Computed values

Compound	Space group	Method	Remark	Energy relative to the composition-weighted average of Sn2Pb3SeTe4 and Sn2Cd3SeTe4 in their I4/mmm forms [meV atom⁻¹]
Sn4Cd5PbSe2Te8	Amm2	vdW-DF	doubtful: it includes the strain energy of another functional's geometry	6.251